Crystal  Symmetry  System  Method  Result
CuCdSeI  No. 33  -  r²SCAN  electronic permittivity by r2SCAN 6.79
CuGeAsS  R3m  temperature: 300  HSE  lattice thermal conductivity in its best direction at 300 K by the Boltzmann equation in HSE06 12.99 W/(m K); mean lattice thermal conductivity with one isotope of each element at 300 K by the Boltzmann equation in HSE06 11.97 W/(m K); share of the heat-carrying phonons' scattering that is by four-phonon collisions at 300 K by the Boltzmann equation in HSE06 15.1 %; free path beyond which half of the heat is carried at 300 K by the Boltzmann equation in HSE06 154.9 nm; lattice thermal conductivity along a at 300 K by the Boltzmann equation in HSE06 12.99 W/(m K); lattice thermal conductivity along b at 300 K by the Boltzmann equation in HSE06 12.99 W/(m K)
shandite Rh$_3$Sn$_2$S$_2$  No. 166  -  r2SCAN+rVV10  volume 18 Å³/atom
CaAg$_{10}$Zn$_2$  No. 69  -  r²SCAN  product of λ and the phonons' mean square energy in r2SCAN, with any correction for spin-orbit coupling 43 meV²; logarithmic mean energy of the phonons that couple in r2SCAN, with any correction for spin-orbit coupling 9.8 meV; thermodynamic critical field at 0 K 0 mT